DFT-r2SCAN run on Cl substituting for Co at the Σ5 (310)[001] symmetric tilt grain boundary in fluorite CoSi2, solute swapped for a Co atom 1.2 Å from the plane of the boundary, one per 0.89 nm² of boundary area (remark: not checked against measurements) finished: solute binding energy relative to a substitutional site in bulk CoSi2, negative if bound = -0.59 eV